{"compound": "GdGe26Si26P", "space_group": "R3m", "method": "r2SCAN", "heat of formation [eV/atom]": 0.03}
{"compound": "calcium ferrite (CaFe2O4)", "space_group": "Cmcm", "method": "r2SCAN+U", "heat of formation [eV/atom]": -2.17, "experiment": "CaFe2O4 (Pnma): formation enthalpy = -1530.9 kJ/mol (298 K)"}
{"compound": "ZnRe2N4", "space_group": "Pnnm", "method": "r2SCAN", "heat of formation [eV/atom]": -0.17}
{"compound": "ZnTa3S6", "space_group": "P6322", "method": "r2SCAN", "heat of formation [eV/atom]": -1.18}
{"compound": "Cu7Sn6Bi3", "space_group": "R-3m", "method": "r2SCAN", "heat of formation [eV/atom]": 0.07}
{"compound": "Mg2PdO4", "space_group": "Imma", "method": "r2SCAN+rVV10", "heat of formation [eV/atom]": -1.98}
{"compound": "CsGaSe2-mC64", "space_group": "C2/c", "method": "HSE06", "heat of formation [eV/atom]": -1.12}
{"compound": "TlSc23Se24S24", "space_group": "P1", "method": "r2SCAN", "heat of formation [eV/atom]": -1.63}
{"compound": "Sr4La2Bi2Mg3NiTa4O24", "space_group": "P-1", "method": "r2SCAN", "heat of formation [eV/atom]": -2.97}
{"compound": "InGaTiO5", "space_group": "Pnma", "method": "r2SCAN+rVV10", "heat of formation [eV/atom]": -2.48}
{"compound": "RbHf4N5", "space_group": "R3m", "method": "r2SCAN", "heat of formation [eV/atom]": -1.69}
{"compound": "MoIr", "space_group": "P4/mmm", "method": "r2SCAN", "heat of formation [eV/atom]": -0.32}
{"compound": "HfZr2N2", "space_group": "R-3m", "method": "r2SCAN", "heat of formation [eV/atom]": -1.59}
{"compound": "La7Al4Ge6", "space_group": "Cmmm", "method": "r2SCAN", "heat of formation [eV/atom]": -0.82}
{"compound": "Tl2Ca11Ge17O48", "space_group": "P1", "method": "HSE06", "heat of formation [eV/atom]": -2.09}
{"compound": "Rb4LiCuAl2P4", "space_group": "Pmm2", "method": "r2SCAN+rVV10", "heat of formation [eV/atom]": -0.54}